Simulation summary

We ran r2SCAN meta-GGA on magnesium metastannate in R3m and found that its formation enthalpy is -2.1 eV per atom. We ran r²SCAN's bands fitted to HSE06's (with spin-orbit coupling) on Ga2Al4O9 in C2/c (temperature: 300, bands: hse06, carriers: holes, doping: 19) and found that its bandgap of the input band structure (HSE06 with SOC) is 6.40 eV. We ran r2SCAN meta-GGA on ThSbAs in I4/mmm and found that its theoretical band gap is 0.0 eV. We ran r2SCAN meta-GGA on NaNbO2 in P6_3/mmc and found that its theoretical band gap is 1.7 eV. When scheelite-type NaIO4 in I41/a is calculated with the Bethe-Salpeter equation for an X-ray absorption spectrum (on r²SCAN's bands), the X-ray absorption cross section at the first maximum of the oxygen K edge from the Bethe–Salpeter equation is 3.174 Mb. We ran Boltzmann equation in r²SCAN on Nd2VO4(PO4) in Pc (temperature: 300) and found that its r2SCAN direction-averaged lattice thermal conductivity κL at room temperature is 2.3 W m⁻¹ K⁻¹, its lowest directional κL at room temperature (r2SCAN, phonon BTE) is 2.11 W m⁻¹ K⁻¹, its κL,max/κL,min at room temperature (r2SCAN, BTE) is 1.26, its mode-averaged phonon linewidth normalized by frequency at room temperature with the r2SCAN meta-GGA is 2.5 % and its coherence fraction κC/(κP + κC) at room temperature from r2SCAN BTE calculations is 16 %. We ran r2SCAN meta-GGA on silver tungstate in Cc and found that its total magnetic moment per atom is 0.0 μB/atom. We ran r2SCAN meta-GGA on FeSc2Te2 in I-42d and found that its formation enthalpy is -0.8 eV per atom.